First-principles data

Formula & Case & Method & Remark & C_Q(¹⁷O) [MHz] \\
\hline
low-density amorphous InGaZnO$_{4}$ (5.53 g/cm³) & O atom (bonded to 2 In and 2 Zn at 1.92 to 2.12 Å), melt-quench model no. 2, without defects & HSE06 on r2SCAN geometries & such values missed their lab check; a learned potential made the glass & -1.62 \\